We ran HSE06 on N on Ge's site with added H near the interface of pseudomorphic Si0.5Ge0.5 on Si(001) (3.1 angstroms inside the Si₀.₅Ge₀.₅ from interface 1) (remark: one site in one model; this method missed its lab check) and found that its isotropic 73Ge hyperfine parameter at the most spin-polarized atom in charge state -1 is -233.8 MHz. When the reaction IrCl* → Ir* + Cl* on Al/Ir-terminated IrAl(110) precovered with 3.9 I per nm² (A = 1.02 nm²) is calculated with RPBE//rev-vdW-DF2 (remark: this method puts whole depositions too far uphill), the reaction energy for separately adsorbed reactants and products is 0.29 eV. When the etch step (*Ge)SiH2(OH) + H(g) → *Ge• + SiH3(OH)(g) (H• breaking the last Si-Ge back bond, from the Si side) on Ge(111) covered by 1 ML H (one per top Ge atom) (cell area 1.25 nm²) is calculated with RPBE//r2SCAN+rVV10 (remark: not checked against measurements), the energy of adsorption before the reaction step (negative if bound) is 0.06 eV, the overall reaction energy, separated reactants to separated products is -1.56 eV, the reaction energy to the adsorbed products, referenced to the separated reactants, excluding desorption is -1.42 eV and the product desorption energy is -0.14 eV. When the reaction Mg(C5H5)2(g) → MgC5H5* + C5H5* (dissociative adsorption; MgC5H5 goes to the N atom and C5H5 to the Ga atom) at two top atoms that face each other across a trough (bare Ga and bare N) on bare GaN(101̄0) surface (surface supercell of 1.32 nm²) is calculated with rev-vdW-DF2//r2SCAN+rVV10 (remark: not checked against measurements), the reaction energy from separated reactants to product is -2.23 eV. We ran harmonic transition-state theory on rev-vdW-DF2 on the Si₃H₈* → SiH₃SiH₂* + SiH₃* step on a mixed Co/Si-terminated CoSi(100) slab carrying 2.6 co-adsorbed acac per nm² (1.56 nm² cell, acac: acetylacetonate) (remark: this method missed its lab check on clean surfaces' barriers; an adsorbate has partly split; it may split as it lands) and found that its base-10 logarithm of the forward reaction rate constant in s⁻¹ at 200 °C is 1.9, its base-10 logarithm of the forward reaction rate constant in s⁻¹ at 300 °C is 3.8 and its base-10 logarithm of the forward reaction rate constant in s⁻¹ at 400 °C is 5.1. When a near-interface Se vacancy with one extra H atom in the a-Al₂O₃/1L WSe₂ stack (located in the single layer of WSe₂, 1.6 Å off interface #1) is calculated with r2SCAN+rVV10 (remark: one site in one model; includes a wider rearrangement of the stack; not checked against measurements), the binding energy (positive if bound) relative to interstitial H 0.4 Å into the amorphous Al2O3 (Fermi level at the CBM of monolayer WSe2) is 0.53 eV. When a bilayer of GaSe-type Ga2SSe (S-Ga-Ga-Se from the bottom) on GaS in AbbA AbbA stacking (stacking notation starts at the bottom, capitals mark anions, common in-plane lattice imposed on the layers) is calculated with rev-vdW-DF2 (remark: not checked against measurements; sensitive to the choice of valence shells), the relative energy with respect to AbbA BccB stacking is 65.97 meV per unit cell and the vertical distance between the nearest atomic planes of adjacent layers is 3.743 Å. We ran PBE0-D3(BJ)/SMD//B3LYP-D4 on aqueous H₂F₃⁻ scission of the Si-O bond of Si(OH)₂-O within the cyclic cluster Si(OH)₂O(SiH₂O)₄, a SiO₂ model (microsolvated by 3 extra waters, 1 mol/L etchant, associative route) (remark: this method missed its lab check) and found that its Gibbs free energy of association of the separated reactants into the reactant complex at 25 °C is 5.5 kJ/mol, its first transition-state free energy with respect to infinitely separated reactants (silicon–fluorine bond formation and hydrogen transfer, 25 °C) is 44.1 kJ/mol, its ΔG of the adduct intermediate with respect to the separate reactants at 25 °C is 28.9 kJ/mol, its Gibbs energy change from the separated reactants to transition state 2 (Si–O bond scission accompanied by 2 hydrogen transfers) at 25 °C is 40.9 kJ/mol and its ΔGPC relative to isolated reactants (T = 25 °C) is -0.6 kJ/mol. When an O atom (bonded to 2 Ga and 1 Zn; 2.95 Å from the defect) at an O vacancy holding two H (charge 0; as two H on metals; the missing O was bonded to 1 Ga and 2 Zn; nearest metals Ga at 1.8 Å, Zn at 2.0 Å, Zn at 2.1 Å, Zn at 2.8 Å and Zn at 3.7 Å) in amorphous Ga-Zn oxide (Ga:Zn = 1:1) is calculated with r2SCAN (remark: not checked against measurements; a learned potential made the glass; with the core hole its sign may differ), the initial-state oxygen 1s core-electron binding energy minus its mean value in the film without defects is 0.11 eV and the defect-induced initial-state shift in the O 1s binding energy of the same atom is 0.24 eV. When layered hexagonal ZnO alloyed with Be (8.33% of the cation sublattice), flat layers imposed (-1% biaxial strain relative to the wurtzite phase's (0001) plane, one Zn₄₄Be₄O₄₈ SQS cell) is calculated with r2SCAN+rVV10 (remark: the same calculation in HSE06 missed its lab check), the computed energy band gap (counting any defect levels) is 1.58 eV. When Ca on Al's site next to Mg on Al's site in wurtzite AlN (space group P63mc) (charge -1, spin 1/2, about Cs symmetry, nucleus: Al with 4 N at 1.88 to 1.90 Å, 3.22 Å from the atom with the most spin) is calculated with PBEsol on HSE06 geometries, the quadrupole coupling constant CQ(²⁷Al) is 2.18 MHz and the Voronoi atomic spin population ρ is 0.000 electrons. When Ag on Ti's site in rutile TiO2 (space group P42/mnm) (charge 0, spin 1/2, about D2h symmetry, nucleus: Ti with 6 O at 1.92 to 2.02 Å, 2.97 Å from the atom with the most spin, mean of 2 alike) is calculated with PBEsol on HSE06 geometries (remark: hardly checked against measurements for such a metal; this charge is never the stable one), the ⁴⁷Ti Fermi contact term a_iso is 0.81 MHz and the dipolar hyperfine constant T for ⁴⁷Ti (A∥ = a_iso + 2T) is 0.26 MHz. We ran DD-r2SCAN on an oxygen–indium divacancy in bixbyite indium oxide (In site with 6 O ligands, mean bond length 2.19 Å, net spin moment 1 μB when the charge is +2 and 0 μB when it is +1) (remark: one charge is never the lowest (negative U); the host also self-traps holes; such values missed their lab check) and found that its vertical emission energy for radiative hole capture at charge state +1 is 0.58 eV. When a gain peak (mostly the O-H stretch of weakly hydrogen-bonded OH bonded to two Ir) in the infrared difference spectrum (after less before, reacting groups only, field normal to the surface, 20 cm-1 line width) of the step Ru(EtCp)2 → C14H17Ru* + H* (Ru(EtCp)2 dissociates at a C-H bond of an ethyl's CH3) on Ir(111), with a quarter layer of O in fcc hollows (2×2) (simulation cell of 1.0 nm²) is calculated with r2SCAN+rVV10 (remark: such values missed their lab check in r2SCAN+rVV10; the product may have lower forms), the wave number (harmonic) is 3622 1/cm. When HCOOH(ads) → HCO(ads) + OH(ads) on O-covered Mo(110), initial O coverage 6.2 atoms nm⁻² (A = 1.12 nm²) is calculated with RPBE//rev-vdW-DF2 (remark: the layer rearranges into a higher form than its reference, and a lower one may exist), the activation barrier relative to the adsorbed reactant is 0.31 eV, the activation energy of the reverse reaction from the separately adsorbed products is 1.47 eV and the coverage-induced shift of the transition-state energy from its clean-surface value, both relative to the gas phase is 0.59 eV. When the aqueous cleavage of the Hf-O bond of Hf(OH)3-OHf(OH)3 (a cluster model of HfO2) by acetic acid (3 further explicit waters, etchant at 1 mol/L, a path on which the metal first binds the new group) is calculated with PBE0-D3(BJ)/SMD//B3LYP-D4 (remark: this method missed its lab check; includes the metal's uptake of water; the metal may hold too few waters; forms with a further bridge, which can be much lower, were left out), the ΔG of TS1 for Hf-O bond formation at 25 °C with respect to the separate reactants is -63.8 kJ/mol.